Computed values

With DFT-r2SCAN, we obtain for Bi$_{2}$GeO$_{5}$ (Cmc2$_{1}$) an elastic constant (C11) of 136 GPa, an elastic constant (C12) of 63.9 GPa, an elastic constant (C13) of 34.1 GPa, an elastic constant (C22) of 127 GPa, an elastic constant (C23) of 18.2 GPa and an elastic constant (C33) of 119 GPa.
With DFT-r2SCAN, we obtain for V$_{3}$W$_{2}$Cr$_{4}$ (P-3m1) an elastic constant (C11) of 384 GPa, an elastic constant (C12) of 186 GPa, an elastic constant (C13) of 207 GPa, an elastic constant (C33) of 364 GPa, an elastic constant (C44) of 132 GPa and an elastic constant (C14) of 37.0 GPa.
With DFT-r2SCAN, we obtain for TaMoB$_{3}$ (Cmcm) an elastic constant (C11) of 522 GPa, an elastic constant (C12) of 214 GPa, an elastic constant (C13) of 197 GPa, an elastic constant (C22) of 577 GPa, an elastic constant (C23) of 155 GPa and an elastic constant (C33) of 625 GPa.
Calculations on Sc$_{6}$Zr$_{2}$N (C2/c) with DFT-r2SCAN yield an elastic constant (C46) of 0.7 GPa.
Calculations on Y4PdSn3 (Pmm2) with DFT-r2SCAN yield an elastic constant (C44) of 30.2 GPa, an elastic constant (C55) of 25.6 GPa and an elastic constant (C66) of 65.5 GPa.
Calculations on Ag2Pd(SO4)2 (P-1) with DFT-r2SCAN yield an elastic constant (C24) of -2.4 GPa, an elastic constant (C25) of 5.0 GPa, an elastic constant (C26) of 1.3 GPa, an elastic constant (C34) of 0.8 GPa, an elastic constant (C35) of 7.2 GPa and an elastic constant (C36) of 5.2 GPa.
Calculations on ScAsSe (Pnma) with DFT-r2SCAN yield an elastic constant (C44) of 53.7 GPa, an elastic constant (C55) of 47.5 GPa and an elastic constant (C66) of 76.8 GPa.
Calculations on Dy$_{2}$Tl (Pmmn) with DFT-r2SCAN yield an elastic constant (C11) of 98.7 GPa, an elastic constant (C12) of 26.2 GPa, an elastic constant (C13) of 61.8 GPa, an elastic constant (C22) of 105 GPa, an elastic constant (C23) of 27.9 GPa and an elastic constant (C33) of 102 GPa.
Calculations on cotunnite HfO$_{2}$ (Pnma) with DFT-r2SCAN yield an elastic constant (C11) of 490 GPa, an elastic constant (C12) of 168 GPa, an elastic constant (C13) of 199 GPa, an elastic constant (C22) of 361 GPa, an elastic constant (C23) of 146 GPa and an elastic constant (C33) of 417 GPa.
With DFT-r2SCAN, we obtain for Tl$_{2}$Au$_{4}$S$_{3}$ (Pmmn) an elastic constant (C11) of 58.7 GPa, an elastic constant (C12) of 17.0 GPa, an elastic constant (C13) of 25.4 GPa, an elastic constant (C22) of 33.5 GPa, an elastic constant (C23) of 19.9 GPa and an elastic constant (C33) of 38.7 GPa.
With DFT-r2SCAN, we obtain for Zn$_{2}$VIO$_{7}$ (Pc) an elastic constant (C11) of 148 GPa, an elastic constant (C12) of 72.2 GPa, an elastic constant (C13) of 53.2 GPa, an elastic constant (C22) of 110 GPa, an elastic constant (C23) of 50.7 GPa and an elastic constant (C33) of 112 GPa.
Calculations on RbCrP$_{2}$Se$_{5}$S$_{2}$ (C2) with r2SCAN+rVV10 yield an elastic constant (C44) of 2.8 GPa, an elastic constant (C55) of 9.4 GPa, an elastic constant (C66) of 20.1 GPa, an elastic constant (C15) of 4.5 GPa, an elastic constant (C25) of -2.1 GPa and an elastic constant (C35) of 1.4 GPa.
Calculations on Fe$_{2}$Ga$_{3}$ (P-3m1) with DFT-r2SCAN yield an elastic constant (C11) of 192 GPa, an elastic constant (C12) of 85.8 GPa, an elastic constant (C13) of 35.2 GPa, an elastic constant (C33) of 277 GPa, an elastic constant (C44) of 51.1 GPa and an elastic constant (C14) of -12.5 GPa.
With DFT-r2SCAN, we obtain for La$_{2}$Pd$_{4}$GaP$_{3}$ (P-4m2) an elastic constant (C11) of 183 GPa, an elastic constant (C12) of 80.6 GPa, an elastic constant (C13) of 109 GPa, an elastic constant (C33) of 170 GPa, an elastic constant (C44) of 55.2 GPa and an elastic constant (C66) of 39.9 GPa.
Calculations on Sc$_{2}$MnCuGa$_{4}$ (Amm2) with DFT-r2SCAN yield an elastic constant (C44) of 41.3 GPa, an elastic constant (C55) of 60.5 GPa and an elastic constant (C66) of 85.8 GPa.
Calculations on Ba$_{2}$MgV$_{2}$Si$_{4}$O$_{14}$ (P1) with r2SCAN+U yield an elastic constant (C45) of -4.8 GPa, an elastic constant (C46) of -4.4 GPa and an elastic constant (C56) of 0.7 GPa.
Calculations on RhIr$_{2}$ (Immm) with DFT-r2SCAN yield an elastic constant (C44) of 252 GPa, an elastic constant (C55) of 168 GPa and an elastic constant (C66) of 254 GPa.
Calculations on AuPS$_{2}$ (Pm) with r2SCAN+rVV10 yield an elastic constant (C44) of 11.1 GPa, an elastic constant (C55) of 12.6 GPa, an elastic constant (C66) of 5.1 GPa, an elastic constant (C15) of -8.2 GPa, an elastic constant (C25) of -1.2 GPa and an elastic constant (C35) of 1.3 GPa.
With r2SCAN+U, we obtain for NiIrO$_{4}$ (I4$_{1}$md) an elastic constant (C11) of 412 GPa, an elastic constant (C12) of 29.8 GPa, an elastic constant (C13) of 133 GPa, an elastic constant (C33) of 409 GPa, an elastic constant (C44) of 96.7 GPa and an elastic constant (C66) of 28.6 GPa.
Calculations on Ti$_{2}$MnSi$_{3}$ (P6$_{3}$/mmc) with DFT-r2SCAN yield an elastic constant (C11) of 303 GPa, an elastic constant (C12) of 106 GPa, an elastic constant (C13) of 87.4 GPa, an elastic constant (C33) of 342 GPa and an elastic constant (C44) of 124 GPa.
With r2SCAN+U, we obtain for Mn$_{5}$Nb(PO$_{4}$)$_{6}$ (P1) an elastic constant (C24) of -16.0 GPa, an elastic constant (C25) of 8.3 GPa, an elastic constant (C26) of 11.4 GPa, an elastic constant (C34) of -18.7 GPa, an elastic constant (C35) of 11.7 GPa and an elastic constant (C36) of 5.2 GPa.
Calculations on monoclinic Na$_{2}$B$_{12}$H$_{12}$ with DFT-r2SCAN yield an elastic constant (C11) of 16.4 GPa, an elastic constant (C12) of 7.9 GPa, an elastic constant (C13) of 4.7 GPa, an elastic constant (C22) of 27.3 GPa, an elastic constant (C23) of 14.8 GPa and an elastic constant (C33) of 37.8 GPa.
With DFT-r2SCAN, we obtain for Mg$_{14}$InBi (P-6m2) an elastic constant (C11) of 67.9 GPa, an elastic constant (C12) of 31.0 GPa, an elastic constant (C13) of 27.2 GPa, an elastic constant (C33) of 69.3 GPa and an elastic constant (C44) of 15.4 GPa.
With DFT-r2SCAN, we obtain for Sr$_{7}$Nb$_{6}$O$_{21}$ (R-3) an elastic constant (C11) of 267 GPa, an elastic constant (C12) of 108 GPa, an elastic constant (C13) of 89.9 GPa, an elastic constant (C33) of 203 GPa, an elastic constant (C44) of 70.0 GPa and an elastic constant (C14) of 4.2 GPa.